Compound & Symmetry & Functional & Result \\
\hline
IrCoPtAl & No. 99 & hybrid DFT (HSE06) & net magnetic moment μ 0.63 Bohr magnetons per atom \\
FrAuI2Cl & I4/mmm & hybrid DFT (HSE06) & cell parameter a 8.388 Å; c-axis lattice parameter 11.81 Å; crystallographic density Dx 5.669 g/cm3; average nearest-neighbour interatomic distance 2.856 Å; shortest interatomic contact 2.297 Å \\